[transition-state theory on r2SCAN+rVV10] bare (111) face of copper, reaction HfCl4 → HfCl3* + Cl* at a full inhibitor layer of diethyl disulfide (bound by Et2S2 → 2 C2H5S*; 2.7 per nm²), at a gas pressure of 10 Pa, in a 1.48 nm² simulation cell (remark: not checked against measurements; an unconfirmed saddle; the inhibitors move aside, over an unknown barrier; with estimated vibrations): log10 of the prefactor of the reaction from the adsorbed state in s⁻¹ (250 °C) = 13.1, log10 of the rate constant of the reaction from the adsorbed state in s⁻¹ (250 °C) = 5.1
[transition-state theory on r2SCAN+rVV10] bare TiN(100) slab, reaction [C4H9S]* + TiCl4 → Cl* + [C4H9S]TiCl3* at a full inhibitor layer of butanethiol (bound by BuSH → C4H9S* + ½ H2; 5.6 per nm²), at a gas pressure of 10 Pa, in a 1.78 nm² simulation cell (remark: not checked against measurements; a higher saddle may lie on the way; from a constrained structure, not a true saddle; the reference layer relaxed to a lower form; the top may be a constrained point on the way into the layer; the top of the way in, as none of the reaction's own was located; with estimated vibrations): log10 of the prefactor of the reaction from the adsorbed state in s⁻¹ (250 °C) = 11.1, log10 of the rate constant of the reaction from the adsorbed state in s⁻¹ (250 °C) = -14.9
[transition-state theory on r2SCAN+rVV10] bare (110) face of tungsten, reaction Hf(NMe2)4 → Hf(NMe2)3* + NMe2* (Hf(NMe2)4 = tetrakis(dimethylamido)hafnium) at a full inhibitor layer of diethyl disulfide (bound by Et2S2 → 2 C2H5S*; 2.7 per nm²), at a gas pressure of 10 Pa, in a 1.48 nm² simulation cell (remark: not checked against measurements; from a constrained structure, not a true saddle; the inhibitors move aside, over an unknown barrier; the top is only an upper limit; the top may be a constrained point on the way into the layer; with estimated vibrations): log10 of the prefactor of the reaction from the adsorbed state in s⁻¹ (250 °C) = 8.5
[transition-state theory on r2SCAN+rVV10] non-crystalline HfO2 with 6.7 surface OH groups per square nanometer, reaction O-H* + HfCpCl3 → O-Hf(C5H5)Cl2* + HCl (HfCpCl3 = trichloro(cyclopentadienyl)hafnium) at a full inhibitor layer of aniline (bound by aniline + OH* → C6H6N* + H2O; 4.2 per nm²), at a gas pressure of 10 Pa, in a 1.19 nm² simulation cell (remark: not checked against measurements; a higher saddle may lie on the way; from a constrained structure, not a true saddle; one patch of a glass that a learned potential made; the products lie above the transition state; with estimated vibrations): log10 of the prefactor of the reaction from the adsorbed state in s⁻¹ (250 °C) = 11.1, log10 of the rate constant of the reaction from the adsorbed state in s⁻¹ (250 °C) = -12.6
[transition-state theory on r2SCAN+rVV10] bare (0001) face of ruthenium, reaction Si(OH)(OtBu)3 → Si(OH)(OtBu)2* + OtBu* (Si(OH)(OtBu)3 = tris(tert-butoxy)(hydroxy)silane) at a full inhibitor layer of butanethiol (bound by BuSH → C4H9S* + ½ H2; 5.7 per nm²), at a gas pressure of 10 Pa, in a 1.57 nm² simulation cell (remark: not checked against measurements; a surface atom is drawn up, over an unknown barrier; from a constrained structure, not a true saddle; with estimated vibrations): log10 of the prefactor of the reaction from the adsorbed state in s⁻¹ (250 °C) = 11.7, log10 of the rate constant of the reaction from the adsorbed state in s⁻¹ (250 °C) = -60.2
[transition-state theory on r2SCAN+rVV10] bare (110) face of molybdenum, reaction [C4H9S]* + MoO2Cl2 → Cl* + [C4H9S]MoO2Cl at a full inhibitor layer of butanethiol (bound by BuSH → C4H9S* + ½ H2; 5.9 per nm²), at a gas pressure of 10 Pa, in a 1.54 nm² simulation cell (remark: not checked against measurements; from a constrained structure, not a true saddle; the adsorbed precursor is ionized, so this holds only at about one per cell; the top may be a constrained point on the way into the layer; with estimated vibrations): log10 of the prefactor of the reaction from the adsorbed state in s⁻¹ (400 °C) = 12.2
[transition-state theory on r2SCAN+rVV10] amorphous SiO2 dried to 1.4 free OH per nm², with strained Si atoms exposed, reaction O-H* + Hf(MeCp)2Me(OMe) → O-Hf(MeCp)2(OMe)* + CH4 (Hf(MeCp)2Me(OMe) = methoxo(methyl)bis(methylcyclopentadienyl)hafnium), at a gas pressure of 10 Pa, in a 1.45 nm² simulation cell (remark: this method missed its lab check on sticking probabilities; one patch of a glass that a learned potential made; the slab has a lower form; with estimated vibrations): log10 of the prefactor of the reaction from the adsorbed state in s⁻¹ (250 °C) = 12.9, log10 of the rate constant of the reaction from the adsorbed state in s⁻¹ (250 °C) = -4.0
[transition-state theory on r2SCAN+rVV10] native oxide of tungsten, modeled as amorphous WO3 with 4.1 OH per nm², reaction C5H13O3Si* + H2O → C5H14O3Si + OH* at a full inhibitor layer of trimethoxy(propyl)silane (bound by Si(nPr)(OMe)3 + H* → SiC5H13O2* + CH4O; 2.0 per nm²), at a gas pressure of 10 Pa, in a 1.46 nm² simulation cell (remark: this method missed its lab check on layers' densities and losses; a higher saddle may lie on the way; one patch of a glass that a learned potential made; with estimated vibrations): log10 of the prefactor of the reaction from the adsorbed state in s⁻¹ (250 °C) = 10.6, log10 of the rate constant of the reaction from the adsorbed state in s⁻¹ (250 °C) = -2.3
[transition-state theory on r2SCAN+rVV10] bare amorphous Al2O3 substrate, reaction [C6H6N]* + HfCl4 → Cl* + [C6H6N]HfCl3 at a full inhibitor layer of aniline (bound by aniline → C6H6N* + H*; 2.7 per nm²), less one molecule per cell,, at a gas pressure of 10 Pa, in a 1.11 nm² simulation cell (remark: not checked against measurements; from a constrained structure, not a true saddle; one patch of a glass that a learned potential made; the products lie above the transition state; with estimated vibrations): log10 of the prefactor of the reaction from the adsorbed state in s⁻¹ (250 °C) = 13.1, log10 of the rate constant of the reaction from the adsorbed state in s⁻¹ (250 °C) = -3.0